First-principles data

gaseous AsCl3, name: arsenic trichloride by PBE0-D3(BJ)//ωB97X-D3(BJ) → first vertical ionization energy 10.64 eV
unsupported 8-cation-layer (101) slab cleaved from ferroelectric o-Hf0.5Zr0.5O2 (Pca21), polar c axis, alternating Hf and Zr planes, under +3% biaxial strain, clean surfaces by LDA on r²SCAN+rVV10 geometries (remark: not checked against measurements; it may have no barrier to the lower form; only metastable) → vacuum level of the positively polarized surface relative to the negatively polarized surface -0.97 eV
t-phase Hf0.5Zr0.5O2 (P42/nmc) with 3.12% Ba (cation-site basis) and 1.56% compensating O vacancies (O-site basis), lattice-matched to the polar phase's (111) plane under 0% biaxial strain, own minimum-energy orientation, cation disorder from a single Zr16Hf15BaO63 SQS by GGA-PBEsol (remark: not checked against measurements; the tetragonal cell is distorted, and is tetragonal only on average) → short lattice constant of the pseudocubic cell 5.100 Å, intermediate-length cell edge in the pseudocubic setting 5.126 Å, longest edge of the pseudocubic cell 5.144 Å
amorphous SiO2 surface at a coverage of 4.1 F atoms per nm², Cl atom (in CH3AlCl; bonded to Al) of reacted AlMe2Cl (split into CH3AlCl (on O) and CH3 (on Si)), 0.69 nm⁻² coverage by r²SCAN ΔSCF on r²SCAN+rVV10 geometries (remark: not checked against measurements; one small patch, and a learned potential made the glass; the surface is metastable, as it has a lower form; other products may be lower) → core-level Cl 2p3/2 binding-energy shift (relative to Cl bonded to Al in gaseous AlMe2Cl) -0.48 eV, initial-state part of the Cl 2p3/2 shift (relative to Cl bonded to Al in gaseous AlMe2Cl) 0.26 eV, final-state (screening) part of the Cl 2p3/2 shift (relative to Cl bonded to Al in gaseous AlMe2Cl) -0.74 eV
polar orthorhombic (Pca21) HfO2 with Ce on 6.25% of the cation sites, (001) film at -1% biaxial strain, one quasi-random Hf30Ce2O64 cell by r²SCAN+rVV10 → cell volume normalized per cation site 33.16 Å^3, average polar anion displacement relative to the fluorite structure 0.286 Å, average in-plane stress (positive = tensile, negative = compressive) -4.9 GPa
amorphous Al2O3 sandwiched between W(110) electrodes with 6.2 additional O atoms/nm², W atom (bonded to 2 O at 2.14 to 2.41 Å, 1 Al at 2.62 Å and 7 W at 2.63 to 3.18 Å; in the electrode's outer plane) in a stack by PBEsol ΔSCF on r²SCAN geometries (remark: atoms' shifts narrowly missed their lab check; one small model of the interface; the stack has a lower, rebuilt form) → W 4f7/2 XPS peak position in binding energy (E_F = 0, calibrated to one measured peak) 31.28 eV, W 4f BE shift vs. the electrode-interior average 0.12 eV, initial-state shift ΔE_B of the W 4f level relative to its mean in the interior of the electrode 0.24 eV, W 4f ΔBE (screening contribution, vs. electrode-interior average) -0.12 eV
(110) Cu surface (space group Fm-3m), without surface reconstruction by GGA-PBEsol (remark: not checked against measurements) → surface energy per unit area 1.89 J/m^2; vs lab value: Cu (Fm-3m): mean surface energy 1.72 J/m² (solid at melting point)
clean Ru(0001) surface, reaction Ru(cymene)(chd) → Ru(cymene)* + chd* (Ru(cymene)(chd) = (1,3-cyclohexadiene)(p-cymene)ruthenium) at a full inhibitor layer of (dimethylamino)trimethylsilane (bound by SiMe3(NMe2) → SiC5H14N* + ½ H2; 1.9 per nm²), less one molecule per cell,, surface cell area 1.57 nm² by rev-vdW-DF2//r²SCAN+rVV10 (remark: not checked against measurements; a spectator ligand has slipped on or left its metal; an unconfirmed saddle) → saddle-point energy relative to the isolated reactants -0.23 eV, activation barrier relative to the adsorbed state 1.32 eV, transition-state destabilization by the inhibitor (positive if raised), inhibited minus uninhibited surface at their respective best sites 1.97 eV
Nb2O5 glass, reaction Nb-O + H2O → Nb-OH + H-O of one molecule with one Nb-O bond, at one 1.86 Å bond selected for low transition-state and product energies, attacked Nb coordinated by 5 O, leaving O by 2 Nb, Nb–O–Nb angle 110° by PBE0-D3(BJ) on r²SCAN+rVV10 geometries (remark: the same calculation in r2SCAN+rVV10 missed its lab check on reaction energies; a learned potential made the glass; other bonds change too; the search is unsure in glasses with a metal; the attacked bond doesn't fully break; counted from a lower form of the glass) → ΔE_r with respect to the isolated gas molecule and the empty glass host (exothermic if < 0) -1.27 eV
hydrolytic Si–Ge cleavage facilitated by aqueous F⁻ in a SiH2(GeH3)-GeH3 cluster representing SiGe, direct reaction in 1 M etchant without forming an adduct, 3 extra explicit solvent waters by ωB97M-V/SMD//B3LYP-D4 (remark: this method missed its lab check) → G(reactant complex) − G(separated reactants) at 25 °C 29.6 kJ/mol, Gibbs energy with respect to the infinitely separated reactants of the intermediate with the bond cleaved and a new group attached to the centre at 25 °C 72.6 kJ/mol, G(TS2) − G(separated reactants) for H transfer at 25 °C 88.9 kJ/mol, ΔG of the product complex vs. separated reactants (25 °C) -35.1 kJ/mol
rutile TiO2, F-for-O substitution (F_O), charge 0, spin 1/2, about Cs symmetry, nucleus: Ti with 6 O at 1.91 to 2.03 Å, 3.54 Å from the atom with the most spin by DD-PBE0 on HSE06 geometries (remark: hardly checked against measurements for such a metal; the orbital term is left out, and may be large) → A_dip(⁴⁷Ti) (A∥ = A_iso + 2A_dip) -0.52 MHz
gaseous EtPO3H2⁺, doublet, cation of: ethylphosphonic acid by ωB97X-D3(BJ) → Hirshfeld charge of the CH3 group 0.13 e, Hirshfeld charge of the CH2 group 0.11 e, P Hirshfeld charge 0.62 e, charge on each OH unit by Hirshfeld partitioning 0.09 e, Hirshfeld charge on the O atom not bonded to H -0.05 e, integrated spin density on the CH3 fragment (Hirshfeld partitioning) 0.00
Hf0.5Zr0.5O2:Cd (Pca2₁, 3.12% cation-site substitution, 1.56% of O sites vacant for charge balance), stress-free, single Zr16Hf15CdO63 special quasirandom structure, lowest-barrier path found without constraints for polarization reversal in 32 formula units by HSE06 on r²SCAN+rVV10 geometries (remark: not checked against measurements) → energy barrier to polarisation reversal, ΔE_b 43.9 meV per formula unit
interstitial H in amorphous In-Ga oxide (In:Ga = 1:1), charge -1, with H bonded to Ga at 1.55 Å, In at 2.02 Å, and 2.23 Å from the nearest O by r²SCAN (remark: a learned potential made the glass; this method's wavenumbers just missed their lab check) → highest H vibrational frequency in the harmonic approximation 2070 cm-1, net Bader charge of H -0.42 e
Si3N4, recoiling Si atom, β-Si3N4 structure, bonded to 4 N, 182-atom cell at 0 K, kicked along [0.18 -0.36 0.18 -1], 49° from pointing at a bonded neighbour, on a line that passes 0.8 Å from the Si atom 4.1 Å ahead by r²SCAN molecular dynamics (remark: not checked against measurements; from the kinematics of one head-on collision with a free atom) → kinematic threshold energy E_th of incident Xe ions for any lasting lattice damage 111 eV, electron beam energy threshold for any lasting displacement damage 540 keV
InGaZnO4 (space group P2/m), F-Mg pair (F_i–Mg_Zn), Ga and Zn ordered in rows, charge 0, spin 1/2, about C1 symmetry, nucleus: In with 6 O at 2.16 to 2.23 Å, 5.09 Å from the atom with the most spin by r²SCAN on HSE06 geometries (remark: a lower, rearranged state exists) → ¹¹⁵In nuclear quadrupole coupling constant 184 MHz, Voronoi spin population of the atom -0.001 electrons
(0001) slab in vacuum with 4 cation layers cleaved from bulk wurtzite ZnO (space group P6_3mc), 2×2 cell, with 1 × (O²⁻ added on the positive face and O²⁻ taken off on the negative face) per 36 Å² cell by r²SCAN+rVV10 (remark: not checked against measurements; the k-mesh can miss a band edge) → ionisation energy of the positively polarised face 5.99 eV, ionisation energy at the polarisation's negative face 6.04 eV, electron affinity (positive polarization face) 5.56 eV, EA (negative polar face) 5.60 eV, theoretical VBM–CBM gap (counting any surface states) 0.43 eV
antipolar orthorhombic (Pbca) ZrO2 with Ba on 3.12% of the cation sites and compensating vacancies on 1.56% of the O sites, clamped to the polar phase's (001) plane at -1% biaxial strain, in its own lowest orientation, one quasi-random Zr31BaO63 cell by DFT-LDA (remark: not checked against measurements) → short lattice constant of the pseudocubic cell 4.967 Å, intermediate-length cell edge in the pseudocubic setting 5.087 Å, longest edge of the pseudocubic cell 5.180 Å
gaseous GaMe(OMe), name: methoxo(methyl)gallium by CCSD(T)//ωB97X-D3(BJ) (remark: not checked against measurements) → first vertical ionization energy 7.57 eV, adiabatic ionization energy 6.58 eV, vertical electron affinity 1.08 eV, adiabatic electron affinity EA_ad 1.49 eV, vertical electron detachment energy of the anion 1.77 eV
clean Mo(110) surface, surface Mo atom (bonded to 10 Mo, and to P and Cl of the adsorbate; 0.1 Å above the adsorbate-free surface's top heavy atom) beside reacted PCl3 (split into P (on Mo) and 3 × Cl (on Mo)), 0.89 nm⁻² coverage by RPBE ΔSCF on r²SCAN+rVV10 geometries (remark: its lab check passed, but had no case like this; other products may be lower) → BE(Mo 3d5/2) relative to the Fermi edge with single-line experimental calibration 227.83 eV, Mo 3d5/2 binding energy shift relative to the substrate peak -0.06 eV
oxygen vacancy complexed with 2 H in the vicinity of the interface of amorphous Al2O3 with bixbyite-type In2O3(001), at a depth of 1.9 Å in amorphous Al2O3 from interface 1 by r²SCAN (remark: one site in one model; includes a wider rearrangement of the stack; a lower structure may be missing; not checked against measurements) → E_b relative to 2 free H atoms (positive if bound), at fixed charge q = +2 4.15 eV
gaseous Ru(allyl)I(CO)3, name: (allyl)tricarbonyliodoruthenium by ωB97M-V//ωB97X-D3(BJ) (remark: not checked against measurements; probably a little low, as the bonds to iodine come out too short) → vertical electron affinity 0.10 eV, E(neutral) − E(anion) at the rearranged anion geometry 2.72 eV
Cu3Au-type Mg3In, monocrystalline with (001) top facet, current flow along [100], zero surface specularity by r²SCAN + a Boltzmann size-effect model (remark: not checked against measurements; its bulk resistivity comes from a calculation that missed its lab check) → resistivity of a 5 nm wide square wire at 295 K 24.6 micro-ohm cm, resistivity of a 10 nm wide square wire at 295 K 15.3 micro-ohm cm, resistivity of a 20 nm wide square wire at 295 K 10.6 micro-ohm cm
the reaction CH2CO* → CHCO* + H* on Ni(111) by RPBE//rev-vdW-DF2 (remark: not checked against measurements) → Δ_rE for separately adsorbed species -0.35 eV